Simulation summary

Task: estimate the r2SCAN result for a Ga atom (bonded to 4 O; to 5 O without the defect; 2.10 Å from the defect) at an O vacancy (charge +2; the missing O was bonded to 3 Ga; nearest metals Ga at 1.6 Å, Ga at 2.0 Å, Ga at 2.1 Å, Ga at 3.6 Å and Ga at 3.6 Å) in amorphous Ga2O3 (remark: not checked against measurements; a learned potential made the glass; includes a lasting rearrangement of the glass; without the cell's charged background, about 0.2 eV higher per unit of positive charge; with the core hole its sign may differ).
Answer: initial-state Ga 1s binding-energy shift (relative to its element's mean in the defect-free film) 0.10 eV and initial-state Ga 1s binding-energy shift (relative to the same atom without the defect) -0.05 eV